| compound | symmetry | system | experiment | theory | remark | result |
|---|---|---|---|---|---|---|
| Cu₅Ir | P4/mmm, No. 123 | - | - | DFT-r2SCAN | - | N(E) within ~0.2 eV of EF 0.612 states/eV per atom |
| Mo2CrNbN4 | P-3m1 | - | - | r²SCAN+rVV10 | - | N(E) within ~0.2 eV of EF 0.427 states/eV per atom |
| Al₃CoHfNi₂Zr₂ | Amm2, No. 38 | - | - | optB88-vdW | - | N(E) within ~0.2 eV of EF 0.702 states/eV per atom |
| manganese distannide | I4/mcm, No. 140 | -1.2% (110) biaxial strain | unstrained MnSn2 (I4/mcm): ordered moment = 2.33 μB (for Mn) | DFT-PBEsol | - | N(E) within ~0.2 eV of EF 0.518 states/eV per atom; spin polarization around the Fermi energy -32.19 %; maximum atom-resolved spin moment 2.196 Bohr magnetons; strain energy per atom 4.382 meV atom⁻¹; mean biaxial stress (tension positive) -2.961 GPa |
| Ge6SiC | P3m1 | -1.2% biaxial strain in the (0001) plane | - | TPSS | - | N(E) within ~0.2 eV of EF 0.088 states/eV per atom |
| Pd₆Pt | C2/m, No. 12 | in the Rh₆Pt lattice | - | r²SCAN+rVV10 | - | N(E) within ~0.2 eV of EF 1.798 states/eV per atom |
| AgAl₄Cu₂ | Cmmm, No. 65 | in the RhCu₂Al₄ lattice | - | DFT-r2SCAN | - | N(E) within ~0.2 eV of EF 0.244 states/eV per atom |
| Se₆VW₂ | P3̄1m, No. 162 | - | - | BEEF-vdW | doubtful | N(E) within ~0.2 eV of EF 0.345 states/eV per atom |
| La4RuAg2 | C2/m | at 6 GPa | - | r²SCAN+SOC | - | N(E) within ~0.2 eV of EF 0.738 states/eV per atom |
| melonite (nickel ditelluride) | - | - | - | DFT (LDA) | - | N(E) within ~0.2 eV of EF 0.550 states/eV per atom; avg. Fermi velocity vF 5.745 10⁵ m/s |
| Rh2CoNiAl4 | P4mm | - | - | DFT-r2SCAN | - | N(E) within ~0.2 eV of EF 0.291 states/eV per atom; spin polarization around the Fermi energy 21.55 %; maximum atom-resolved spin moment 0.869 Bohr magnetons |
| Al₃NiRu₂ | P4/mmm, No. 123 | ε_[001] = -0.8%, uniaxial | - | DFT-r2SCAN | - | N(E) within ~0.2 eV of EF 0.535 states/eV per atom; strain energy per atom 0.789 meV atom⁻¹; σ (uniaxial, tension positive) -2.156 GPa |
| Ti5Se4 | I4/m | at 7.5 GPa | - | HSE12 | - | N(E) within ~0.2 eV of EF 0.448 states/eV per atom |
| Al₄Cu₅ | I4/mmm, No. 139 | ε_[100] = -3%, uniaxial | - | DFT-HSE06 | - | N(E) within ~0.2 eV of EF 0.233 states/eV per atom |
| Al₄NiRhRu₂ | P4mm, No. 99 | - | - | DFT-r2SCAN | - | N(E) within ~0.2 eV of EF 0.424 states/eV per atom; polycrystalline shear modulus in the Voigt-Reuss-Hill approximation 116.8 GPa; Young's modulus (Voigt–Reuss–Hill average) 294.6 GPa; elastic stiffness constant C11 335.9 GPa; elastic stiffness constant C12 138.7 GPa; elastic stiffness constant C13 134.1 GPa |
| As₄Be₂PbSn | I4̄, No. 82 | under an applied pressure of 1 GPa | - | DFT-PBEsol | - | N(E) within ~0.2 eV of EF 0.029 states/eV per atom |
| BaIrO₆Si | P312, No. 149 | shear strain of +2.25% between the [0001] and [112̄0] directions | - | DFT-PBEsol | - | N(E) within ~0.2 eV of EF 0.616 states/eV per atom; spin polarization around the Fermi energy 27.60 %; maximum atom-resolved spin moment 0.660 Bohr magnetons |
| SnVMoS6 | P3m1 | at 3 GPa | - | r²SCAN+rVV10 | - | N(E) within ~0.2 eV of EF 0.278 states/eV per atom; spin polarization around the Fermi energy 53.51 %; maximum atom-resolved spin moment 1.267 Bohr magnetons |
| V₃W₂ | R3̄m, No. 166 | - | - | BEEF-vdW | - | N(E) within ~0.2 eV of EF 1.151 states/eV per atom |
| Ge₂Os₂Y | I4/mmm, No. 139 | - | - | DFT-HSE06 | - | N(E) within ~0.2 eV of EF 0.435 states/eV per atom |
| TiCoSi | P-62m | - | - | LAK | - | N(E) within ~0.2 eV of EF 0.626 states/eV per atom |
| Fe₇Ni₂ | P3̄1m, No. 162 | - | - | r²SCAN+rVV10 | - | N(E) within ~0.2 eV of EF 0.602 states/eV per atom; spin polarization around the Fermi energy -56.86 %; maximum atom-resolved spin moment 2.944 Bohr magnetons |
| Zr2CoNiSb2 | P-4m2 | - | - | r²SCAN+rVV10 | - | N(E) within ~0.2 eV of EF 0.425 states/eV per atom |
| silver | - | - | - | DFT-r2SCAN | - | N(E) within ~0.2 eV of EF 0.257 states/eV per atom; avg. Fermi velocity vF 14.73 10⁵ m/s |
| AgAl₄ | R3̄m, No. 166 | - | - | rev-vdW-DF2 | - | N(E) within ~0.2 eV of EF 0.321 states/eV per atom |
| FeNi₅ | P6̄2m, No. 189 | - | - | HLE17 | - | N(E) within ~0.2 eV of EF 0.990 states/eV per atom; spin polarization around the Fermi energy -77.13 %; maximum atom-resolved spin moment 3.058 Bohr magnetons |
| Hf₂RuTi | P4/mmm, No. 123 | - | - | WC | - | N(E) within ~0.2 eV of EF 1.315 states/eV per atom; avg. Fermi velocity vF 2.865 10⁵ m/s |
| Al₃S₄ | C2/m, No. 12 | - | - | rVV10 | - | N(E) within ~0.2 eV of EF 0.173 states/eV per atom |
| NpAsTe | P4/nmm | - | - | DFT (LDA) | - | N(E) within ~0.2 eV of EF 2.959 states/eV per atom; spin polarization around the Fermi energy 92.72 %; maximum atom-resolved spin moment 3.522 Bohr magnetons |
| half-Heusler InLiSn | F4̄3m, No. 216 | - | - | DFT-PBEsol | - | N(E) within ~0.2 eV of EF 0.061 states/eV per atom; polycrystalline shear modulus in the Voigt-Reuss-Hill approximation 24.41 GPa; Young's modulus (Voigt–Reuss–Hill average) 60.94 GPa; elastic stiffness constant C11 64.78 GPa; elastic stiffness constant C12 28.18 GPa; elastic stiffness constant C44 29.60 GPa |
| AgMoO₆Sr₂ | C2/m, No. 12 | in the Ba₂MoAgO₆ lattice | - | DFT-PBEsol | - | N(E) within ~0.2 eV of EF 0.479 states/eV per atom |
| N₃NbTi₂ | Immm, No. 71 | - | - | WC | - | N(E) within ~0.2 eV of EF 0.433 states/eV per atom |